Calculated properties

According to r2SCAN+U+rVV10, monoclinic cobalt dioxide (CoO2) [C2/m, #12] has a Co–O nearest-neighbor distance of 1.86 angstrom.

According to r2SCAN meta-GGA, Fe5As [Cmmm] has a minimum Fe–Fe interatomic distance of 2.49 angstrom and a Fe–As nearest-neighbor distance of 2.54 angstrom.

At the r2SCAN meta-GGA level, hexagonal Al3 Mg3 Sc2 [P-6m2, #187] shows a Mg–Al nearest-neighbor distance of 2.98 angstrom, a Sc–Al nearest-neighbor distance of 2.98 angstrom and a Sc–Mg nearest-neighbor distance of 3.01 angstrom.

At the r2SCAN meta-GGA level, orthorhombic Al1 Ga1 Ni1 [Pnma, #62] shows a Ni–Ga nearest-neighbor distance of 2.39 angstrom and a Ni–Al nearest-neighbor distance of 2.41 angstrom.

According to r2SCAN+rVV10, tetragonal Bi4 Zr5 [I4/m, #87] has a Zr–Bi nearest-neighbor distance of 3.01 angstrom and a minimum Zr–Zr interatomic distance of 3.21 angstrom.

At the r2SCAN meta-GGA level, cubic Cu1 Se7 Y8 [Fm-3m, #225] shows an Y–Cu nearest-neighbor distance of 2.74 angstrom and an Y–Se nearest-neighbor distance of 2.89 angstrom.

At the r2SCAN meta-GGA level, orthorhombic B3 Ba3 Br1 O9 Pb2 [C222_1, #20] shows a B–O nearest-neighbor distance of 1.38 angstrom, a Pb–O nearest-neighbor distance of 2.30 angstrom, a Ba–O nearest-neighbor distance of 2.63 angstrom and a Pb–Br nearest-neighbor distance of 3.19 angstrom.

At the r2SCAN meta-GGA level, AgZn2WO6 [P21/c] shows a W–O nearest-neighbor distance of 1.90 angstrom, a Zn–O nearest-neighbor distance of 1.95 angstrom and an Ag–O nearest-neighbor distance of 2.06 angstrom.

According to r2SCAN meta-GGA, cubic Rb1 Zn13 [Fm-3c, #226] has a minimum Zn–Zn interatomic distance of 2.58 angstrom and a Rb–Zn nearest-neighbor distance of 3.56 angstrom.

According to r2SCAN+U, PbMgNiO4 [Imma] has a Mg–O nearest-neighbor distance of 1.99 angstrom, a Ni–O nearest-neighbor distance of 2.09 angstrom and a Pb–O nearest-neighbor distance of 2.13 angstrom.

According to r2SCAN meta-GGA, tetragonal Co8 Ti1 [I4/mmm, #139] has a minimum Co–Co interatomic distance of 2.41 angstrom and a Ti–Co nearest-neighbor distance of 2.56 angstrom.

According to r2SCAN meta-GGA, tetragonal Ba1 N4 Sr1 Ti2 [P4mm, #99] has a Ti–N nearest-neighbor distance of 1.81 angstrom, a Ba–N nearest-neighbor distance of 2.73 angstrom and a Sr–N nearest-neighbor distance of 2.78 angstrom.

At the r2SCAN+rVV10 level, orthorhombic Ce1 K1 Se3 Zn1 [Cmcm, #63] shows a Zn–Se nearest-neighbor distance of 2.43 angstrom, a Ce–Se nearest-neighbor distance of 2.96 angstrom and a K–Se nearest-neighbor distance of 3.33 angstrom.

According to r2SCAN+rVV10, Pb6BiSb2I3 [C2/m] has a Pb–Sb nearest-neighbor distance of 3.12 angstrom, a Pb–Bi nearest-neighbor distance of 3.18 angstrom and a Pb–I nearest-neighbor distance of 3.44 angstrom.

At the r2SCAN+U level, rhombohedral Ag1 O6 Pb2 Pu1 [R3, #146] shows a Pu–O nearest-neighbor distance of 2.02 angstrom, an Ag–O nearest-neighbor distance of 2.33 angstrom and a Pb–O nearest-neighbor distance of 2.52 angstrom.

According to r2SCAN meta-GGA, monoclinic Ga1 Li4 O6 Os1 [C2, #5] has an Os–O nearest-neighbor distance of 1.97 angstrom, a Ga–O nearest-neighbor distance of 1.99 angstrom and a Li–O nearest-neighbor distance of 2.05 angstrom.

At the r2SCAN+rVV10 level, orthorhombic Ce1 Po4 U1 [Imm2, #44] shows a minimum Po–Po interatomic distance of 3.16 angstrom, a U–Po nearest-neighbor distance of 3.19 angstrom and a Ce–Po nearest-neighbor distance of 3.22 angstrom.

According to r2SCAN+rVV10, triclinic C20H20N6O8Zn [P-1, #2] has an O–H nearest-neighbor distance of 0.98 angstrom, a C–H nearest-neighbor distance of 1.08 angstrom, a C–O nearest-neighbor distance of 1.26 angstrom, a C–N nearest-neighbor distance of 1.33 angstrom, a minimum C–C interatomic distance of 1.38 angstrom and a Zn–O nearest-neighbor distance of 2.09 angstrom.

At the r2SCAN meta-GGA level, tetragonal Fe1 Pd2 Rh1 [P4mm, #99] shows a Fe–Rh nearest-neighbor distance of 2.54 angstrom, a Fe–Pd nearest-neighbor distance of 2.62 angstrom and a Rh–Pd nearest-neighbor distance of 2.78 angstrom.

At the r2SCAN+rVV10 level, cubic Au1 In5 Se8 [F-43m, #216] shows an Au–Se nearest-neighbor distance of 2.57 angstrom and an In–Se nearest-neighbor distance of 2.63 angstrom.

According to r2SCAN+rVV10, rhombohedral Au3 Bi2 Fr1 K2 [R-3m, #166] has an Au–Bi nearest-neighbor distance of 2.75 angstrom, a minimum K–K interatomic distance of 3.41 angstrom and a Fr–Bi nearest-neighbor distance of 4.03 angstrom.

At the r2SCAN meta-GGA level, tetragonal Bi2 Ti4 W1 [I4/mcm, #140] shows a minimum W–W interatomic distance of 2.61 angstrom, a Ti–W nearest-neighbor distance of 2.68 angstrom and a Ti–Bi nearest-neighbor distance of 2.92 angstrom.

According to r2SCAN+rVV10, triclinic C9H7BN10 [P-1, #2] has a C–H nearest-neighbor distance of 1.08 angstrom, a minimum N–N interatomic distance of 1.14 angstrom, a C–N nearest-neighbor distance of 1.33 angstrom, a minimum C–C interatomic distance of 1.37 angstrom and a B–N nearest-neighbor distance of 1.53 angstrom.

At the r2SCAN meta-GGA level, tetragonal Ir1 Se4 Y5 [I4/mmm, #139] shows an Y–Ir nearest-neighbor distance of 2.66 angstrom and an Y–Se nearest-neighbor distance of 2.89 angstrom.